DFT results

## amorphous hafnium tantalum magnesium aluminum oxide (Hf0.49Ta0.23Mg0.17Al0.11O1.89)
r2SCAN+rVV10 results
remark: a learned potential made the glass; this method failed its lab check; its conductivities tend to be low
Allen-Feldman thermal conductivity at room temperature: 0.799 W/(m K)
300 K thermal diffusivity: 0.319 mm²/s

## amorphous Al57Si26B17 oxide
r2SCAN+rVV10 results
remark: a learned potential made the glass
ρ: 2.666 g/cm^3
Young's modulus: 99.385 GPa
mean coordination of the cations: 4.132
mean bond distance: 1.708 Å
formation energy per atom: -2.999 eV/atom

## amorphous aluminum zirconium oxide (Al0.53Zr0.47O1.735)
r2SCAN+rVV10 results
remark: a learned potential made the glass
300 K min. thermal conductivity (Cahill-Pohl): 1.3 W/(m K)
high-temperature limit of the Cahill-Pohl minimum thermal conductivity: 1.6 W/(m K)
longitudinal wave velocity: 6.95 km s⁻¹
vT: 3.66 km s⁻¹

## amorphous Si3N4, substitutional iodine impurity at the nitrogen site (IN)
hybrid DFT (HSE06) results
remark: this method failed its lab check in oxides; a learned potential made the glass; the carrier often lies away from the defect
CTL standard deviation across sites, (+2/+1), relative to E_VBM: 0.79 eV
CTL standard deviation across sites, (+1/0), relative to E_VBM: 0.37 eV
CTL standard deviation across sites, (0/-1), relative to E_VBM: 0.34 eV

## amorphous HfSiAlON (26 at.% Hf, 10.9 at.% Si, 1.9 at.% Al, 30.6 at.% O and 30.6 at.% N)
r2SCAN+rVV10 results
remark: a learned potential made the glass; this method failed its lab check; its conductivities tend to be low
kAF (T = 100 K): 0.336 W/(m K)
kAF (T = 150 K): 0.462 W/(m K)
kAF (T = 200 K): 0.564 W/(m K)
kAF (T = 250 K): 0.642 W/(m K)
kAF (T = 400 K): 0.779 W/(m K)
kAF (T = 500 K): 0.825 W/(m K)

## amorphous AlYON (21.6 at.% Al, 21.6 at.% Y, 40.3 at.% O and 16.4 at.% N)
r2SCAN+rVV10 results
remark: a learned potential made the glass
300 K min. thermal conductivity (Cahill-Pohl): 1.1 W/(m K)
high-temperature limit of the Cahill-Pohl minimum thermal conductivity: 1.3 W/(m K)
longitudinal wave velocity: 6.22 km s⁻¹
vT: 3.26 km s⁻¹

## amorphous InGaZnO4, substitutional copper impurity at the indium site (CuIn)
hybrid DFT (HSE06) results
remark: this method missed its lab check; a learned potential made the glass
site-to-site standard deviation of the vertical transition level (0 → -1) relative to the valence band maximum: 0.37 eV
site-to-site standard deviation of the vertical transition level (-1 → 0) relative to the valence band maximum: 0.12 eV
site-to-site standard deviation of the vertical transition level (-2 → -1) relative to the valence band maximum: 0.53 eV

## amorphous aluminum lanthanum niobium oxide (Al0.55La0.29Nb0.16O1.66)
r2SCAN+rVV10 results
remark: a learned potential made the glass; this method failed its lab check; its conductivities tend to be low
kAF (T = 100 K): 0.411 W/(m K)
kAF (T = 150 K): 0.584 W/(m K)
kAF (T = 200 K): 0.710 W/(m K)
kAF (T = 250 K): 0.803 W/(m K)
kAF (T = 400 K): 0.955 W/(m K)
kAF (T = 500 K): 1.00 W/(m K)